Calculated properties

With r²SCAN+rVV10 shifted to the HSE06 gap, we obtain for Na2MnSnS4 in C2 a calculated onset–gap separation (E$_{onset}$ − E$_{gap}$) of 0.08 eV, a threshold energy for direct absorption of 10 per micrometer of 2.86 eV, a linear absorption coefficient (direct transitions, 589 nm) of 0.00 per μm and a photovoltaic efficiency limit of a 0.5 μm film from direct optical transitions of 11.1 %.

Calculations on monoclinic Cu$_{2}$SnF$_{8}$ in #12 with r²SCAN yield a single-crystal elastic constant C46 of 3.5 GPa.

With r²SCAN, we obtain for MoTeO6 in R-3 a mean atoms-in-molecules (AIM) basin volume for Mo of 8.3 Å³, a mean atoms-in-molecules (AIM) basin volume for Te of 8.2 Å³ and a mean atoms-in-molecules (AIM) basin volume for O of 13.3 Å³.

With r²SCAN, we obtain for trigonal LaYCu$_{2}$GeSi in #156 a single-crystal elastic constant C11 of 193 GPa, a single-crystal elastic constant C12 of 50.3 GPa, a single-crystal elastic constant C13 of 61.1 GPa, a single-crystal elastic constant C33 of 115 GPa, a single-crystal elastic constant C44 of 58.2 GPa and a single-crystal elastic constant C14 of 7.2 GPa.

Calculations on rhombohedral ordered Zr$_{0.25}$Ti$_{0.75}$Se$_{2}$ in #166 with r²SCAN+rVV10 yield a R(450 nm) of 26 %, a R(550 nm) of 32 %, a R(633 nm) of 47 % and a R(650 nm) of 50 %.

With r²SCAN+rVV10, we obtain for monoclinic Cs$_{3}$Pb$_{2}$PaTe$_{6}$ in #12 a m*$_{DOS}$ (electrons) of 22 mₑ, an electron effective density of states (Nc) at 300 K of 2.6e+21 per cm³, an energy distance from the lowest conduction band to the next of 0.09 eV, an effective mass of a hole (m*$_{h}$) of 1.0 mₑ, a hole density-of-states effective mass of 2.2 mₑ and a hole effective density of states (Nv) at 300 K of 8.4e+19 per cm³.

Calculations on Ni2AsSe2 in P63/mmc with r²SCAN+rVV10 yield an interband ε$_{2}$ at 0.5 eV of 44, an interband ε$_{2}$ at 0.75 eV of 37, an interband ε$_{2}$ at 1 eV of 49, an interband ε$_{2}$ at 1.25 eV of 28, an interband ε$_{2}$ at 1.5 eV of 24 and an interband ε$_{2}$ at 2 eV of 26.

With r²SCAN, we obtain for the 119Sn Mössbauer spectrum of RbSn2(PO4)3 in R-3 an average isomer shift relative to CaSnO$_{3}$ or SnO$_{2}$ of -0.29 mm/s.

Calculations on hexagonal Ag$_{6}$Zn$_{6}$Ga in #191 with r²SCAN yield a R(450 nm) of 75 %, a R(550 nm) of 73 %, a R(633 nm) of 78 % and a R(650 nm) of 78 %.

Calculations on tetragonal Rb$_{2}$GeBr$_{2}$Cl$_{4}$ in #139 with r²SCAN+rVV10 yield a mean atoms-in-molecules (AIM) basin volume for Rb of 27.0 Å³, a mean atoms-in-molecules (AIM) basin volume for Ge of 9.5 Å³, a mean atoms-in-molecules (AIM) basin volume for Br of 34.4 Å³ and a mean atoms-in-molecules (AIM) basin volume for Cl of 29.9 Å³.

Calculations on tetragonal BaAg$_{2}$Te$_{2}$ in #139 with r²SCAN+rVV10 shifted to the HSE06 gap yield a refractive index at 589 nm (E ⊥ c) of 3.18 and a refractive index n$_{c}$ at 589 nm of 4.27.

With r²SCAN+rVV10, we obtain for tetragonal Ba$_{2}$SrBi$_{2}$ in #127 an average Ba Bader charge of 1.19 e, an average Sr Bader charge of 1.28 e and an average Bi Bader charge of -1.83 e.